At the r2SCAN with spin–orbit coupling level, electrons in DyCl3 (Cmcm) shows a highest power factor over relaxation time (300 K) of 4.8 ×10¹⁰ W/(m K² s), a highest power factor over relaxation time (600 K) of 13 ×10¹⁰ W/(m K² s) and a highest power factor over relaxation time (900 K) of 25 ×10¹⁰ W/(m K² s).

According to r2SCAN with spin–orbit coupling, hole transport in copper(I) tetracyanoborate (No. 215) (remark: The holes are so heavy that they may hop rather than move in bands, which the calculation assumes) has a highest power factor over relaxation time (300 K) of 12 ×10¹⁰ W/(m K² s), a highest power factor over relaxation time (600 K) of 13 ×10¹⁰ W/(m K² s) and a highest power factor over relaxation time (900 K) of 12 ×10¹⁰ W/(m K² s).

According to r2SCAN with spin–orbit coupling, hole transport in LaSc(BO3)2 (No. 148) has a highest power factor over relaxation time (300 K) of 21 ×10¹⁰ W/(m K² s), a highest power factor over relaxation time (600 K) of 26 ×10¹⁰ W/(m K² s) and a highest power factor over relaxation time (900 K) of 26 ×10¹⁰ W/(m K² s).

At the r2SCAN with spin–orbit coupling level, free carriers (electrons) in potassium tetrafluoropalladate(II) (No. 12) (remark: The electrons are so heavy that they may hop rather than move in bands, which the calculation assumes) shows a highest power factor over relaxation time (300 K) of 14 ×10¹⁰ W/(m K² s), a highest power factor over relaxation time (600 K) of 14 ×10¹⁰ W/(m K² s) and a highest power factor over relaxation time (900 K) of 11 ×10¹⁰ W/(m K² s).

At the r2SCAN with spin–orbit coupling level, hole transport in Ag2GeP2 (No. 122) (remark: The undoped crystal's own electrons and holes change the coefficient by 10 μV/K or more up to 10¹⁹ per cm³ at 300 K, up to 10¹⁹ at 600 K and up to 10²⁰ at 900 K, and the second set's often at heavier doping and lower temperature too. Those values, of which some even have their sign reversed, hang on the overlap, and on giving electrons and holes the same relaxation time. r2SCAN can close a real gap. HSE06 gives these bands a gap of 0.19 eV) shows a highest power factor over relaxation time (300 K) of 1.4 ×10¹⁰ W/(m K² s), a highest power factor over relaxation time (600 K) of 4.3 ×10¹⁰ W/(m K² s) and a highest power factor over relaxation time (900 K) of 10 ×10¹⁰ W/(m K² s).

According to HSE06 with spin–orbit coupling, electrons in Ba2PO3N (Pnma) has a highest power factor over relaxation time (300 K) of 11 ×10¹⁰ W/(m K² s), a highest power factor over relaxation time (600 K) of 26 ×10¹⁰ W/(m K² s) and a highest power factor over relaxation time (900 K) of 38 ×10¹⁰ W/(m K² s).

At the r2SCAN with spin–orbit coupling level, holes in WSb2O6 (P-1) shows a highest power factor over relaxation time (300 K) of 12 ×10¹⁰ W/(m K² s), a highest power factor over relaxation time (600 K) of 23 ×10¹⁰ W/(m K² s) and a highest power factor over relaxation time (900 K) of 25 ×10¹⁰ W/(m K² s).

At the r2SCAN with spin–orbit coupling level, holes in Li3PrSb2 (P-3m1) (remark: The undoped crystal's own electrons and holes change the coefficient by 10 μV/K or more up to 10¹⁹ per cm³ at 300 K, up to 10²⁰ at 600 K and up to 10²⁰ at 900 K, and the second set's often at heavier doping and lower temperature too. Those values, of which some even have their sign reversed, hang on the overlap, and on giving electrons and holes the same relaxation time. r2SCAN can close a real gap. In the DFT code and without spin-orbit coupling, HSE06 gives these bands a gap of 0.07 eV) shows a highest power factor over relaxation time (300 K) of 3.1 ×10¹⁰ W/(m K² s), a highest power factor over relaxation time (600 K) of 12 ×10¹⁰ W/(m K² s) and a highest power factor over relaxation time (900 K) of 28 ×10¹⁰ W/(m K² s).

According to r2SCAN with spin–orbit coupling, hole transport in YMgScS4 (No. 74) has a highest power factor over relaxation time (300 K) of 12 ×10¹⁰ W/(m K² s), a highest power factor over relaxation time (600 K) of 35 ×10¹⁰ W/(m K² s) and a highest power factor over relaxation time (900 K) of 50 ×10¹⁰ W/(m K² s).

According to HSE06 with spin–orbit coupling, free carriers (electrons) in Li4(OH)3Br (No. 11) has a highest power factor over relaxation time (300 K) of 3.1 ×10¹⁰ W/(m K² s), a highest power factor over relaxation time (600 K) of 8.5 ×10¹⁰ W/(m K² s) and a highest power factor over relaxation time (900 K) of 15 ×10¹⁰ W/(m K² s).

At the r2SCAN with spin–orbit coupling level, holes in Ag2SiSe3 (Cmc21) (remark: The undoped crystal's own electrons and holes change the coefficient by 10 μV/K or more up to 10¹⁸ per cm³ at 900 K, and the second set's often at heavier doping and lower temperature too. Those values hang on the gap, and on giving electrons and holes the same relaxation time. r2SCAN usually makes a gap too narrow. HSE06 gives these bands a gap of 1.47 eV) shows a highest power factor over relaxation time (300 K) of 5.9 ×10¹⁰ W/(m K² s), a highest power factor over relaxation time (600 K) of 17 ×10¹⁰ W/(m K² s) and a highest power factor over relaxation time (900 K) of 30 ×10¹⁰ W/(m K² s).

At the HSE06 with spin–orbit coupling level, hole transport in AgP15 (No. 2) shows a highest power factor over relaxation time (300 K) of 13 ×10¹⁰ W/(m K² s), a highest power factor over relaxation time (600 K) of 20 ×10¹⁰ W/(m K² s) and a highest power factor over relaxation time (900 K) of 22 ×10¹⁰ W/(m K² s).

According to HSE06 with spin–orbit coupling, free carriers (electrons) in Mg3Te2Se (No. 9) has a highest power factor over relaxation time (300 K) of 5.4 ×10¹⁰ W/(m K² s), a highest power factor over relaxation time (600 K) of 18 ×10¹⁰ W/(m K² s) and a highest power factor over relaxation time (900 K) of 31 ×10¹⁰ W/(m K² s).

According to r2SCAN with spin–orbit coupling, hole transport in TiRuIrGa (No. 216) (remark: The undoped crystal's own electrons and holes change the coefficient by 10 μV/K or more up to 10¹⁹ per cm³ at 300 K, up to 10²⁰ at 600 K and up to 10²⁰ at 900 K, and the second set's often at heavier doping and lower temperature too. Those values hang on the gap, and on giving electrons and holes the same relaxation time. HSE06 gives these bands a gap of 0.52 eV) has a highest power factor over relaxation time (with a coefficient of at least 100 microvolt per K, 300 K) of 4.9 ×10¹⁰ W/(m K² s) and a highest power factor over relaxation time (with a coefficient of at least 100 microvolt per K, 600 K) of 13 ×10¹⁰ W/(m K² s).

According to HSE06 with spin–orbit coupling, free carriers (electrons) in SrLa3MgAlO8 (No. 38) has a highest power factor over relaxation time (300 K) of 3.1 ×10¹⁰ W/(m K² s), a highest power factor over relaxation time (600 K) of 8.7 ×10¹⁰ W/(m K² s) and a highest power factor over relaxation time (900 K) of 15 ×10¹⁰ W/(m K² s).

At the r2SCAN with spin–orbit coupling level, hole transport in strontium zirconate (No. 74) shows a highest power factor over relaxation time (300 K) of 32 ×10¹⁰ W/(m K² s), a highest power factor over relaxation time (600 K) of 56 ×10¹⁰ W/(m K² s) and a highest power factor over relaxation time (900 K) of 67 ×10¹⁰ W/(m K² s).

According to r2SCAN with spin–orbit coupling, free carriers (electrons) in BiMgTeO6 (No. 163) (remark: The undoped crystal's own electrons and holes change the coefficient by 10 μV/K or more up to 10²¹ per cm³ at 300 K, up to 10²¹ at 600 K and up to 10²¹ at 900 K, and the second set's often at heavier doping and lower temperature too. Those values, of which some even have their sign reversed, hang on the overlap, and on giving electrons and holes the same relaxation time. r2SCAN can close a real gap. HSE06 gives these bands no gap) has a highest power factor over relaxation time (300 K) of 5.6 ×10¹⁰ W/(m K² s) and a highest power factor over relaxation time (600 K) of 0.13 ×10¹⁰ W/(m K² s).

At the r2SCAN with spin–orbit coupling level, hole transport in titanium orthosilicate (No. 216) shows a highest power factor over relaxation time (300 K) of 40 ×10¹⁰ W/(m K² s), a highest power factor over relaxation time (600 K) of 64 ×10¹⁰ W/(m K² s) and a highest power factor over relaxation time (900 K) of 77 ×10¹⁰ W/(m K² s).

According to r2SCAN with spin–orbit coupling, free carriers (electrons) in ScTaIr2Sb2 (No. 31) (remark: The undoped crystal's own electrons and holes change the coefficient by 10 μV/K or more up to 10¹⁹ per cm³ at 900 K, and the second set's often at heavier doping and lower temperature too. Those values hang on the gap, and on giving electrons and holes the same relaxation time. HSE06 gives these bands a gap of 1.12 eV) has a highest power factor over relaxation time (with a coefficient of at least 100 microvolt per K, 300 K) of 3.5 ×10¹⁰ W/(m K² s).

At the r2SCAN with spin–orbit coupling level, electrons in CaPd3Ti4O12 (Im-3) (remark: The undoped crystal's own electrons and holes change the coefficient by 10 μV/K or more up to 10¹⁸ per cm³ at 600 K and up to 10¹⁹ at 900 K, and the second set's often at heavier doping and lower temperature too. Those values hang on the gap, and on giving electrons and holes the same relaxation time. r2SCAN usually makes a gap too narrow. HSE06 gives these bands a gap of 2.12 eV) shows a highest power factor over relaxation time (300 K) of 25 ×10¹⁰ W/(m K² s), a highest power factor over relaxation time (600 K) of 56 ×10¹⁰ W/(m K² s) and a highest power factor over relaxation time (900 K) of 70 ×10¹⁰ W/(m K² s).

According to r2SCAN with spin–orbit coupling, hole transport in TlLuS2 (No. 166) has a highest power factor over relaxation time (300 K) of 3.2 ×10¹⁰ W/(m K² s), a highest power factor over relaxation time (600 K) of 8.6 ×10¹⁰ W/(m K² s) and a highest power factor over relaxation time (900 K) of 15 ×10¹⁰ W/(m K² s).

According to r2SCAN with spin–orbit coupling, hole transport in NaBa2IO6 (No. 225) has a highest power factor over relaxation time (300 K) of 32 ×10¹⁰ W/(m K² s), a highest power factor over relaxation time (600 K) of 46 ×10¹⁰ W/(m K² s) and a highest power factor over relaxation time (900 K) of 48 ×10¹⁰ W/(m K² s).

According to r2SCAN with spin–orbit coupling, hole transport in Cs2KRhF6 (No. 225) (remark: The holes are so heavy that they may hop rather than move in bands, which the calculation assumes) has a highest power factor over relaxation time (300 K) of 0.49 ×10¹⁰ W/(m K² s), a highest power factor over relaxation time (600 K) of 0.37 ×10¹⁰ W/(m K² s) and a highest power factor over relaxation time (900 K) of 0.44 ×10¹⁰ W/(m K² s).

According to r2SCAN with spin–orbit coupling, hole transport in CaZnTi2O6 (No. 15) has a highest power factor over relaxation time (300 K) of 8.2 ×10¹⁰ W/(m K² s), a highest power factor over relaxation time (600 K) of 14 ×10¹⁰ W/(m K² s) and a highest power factor over relaxation time (900 K) of 17 ×10¹⁰ W/(m K² s).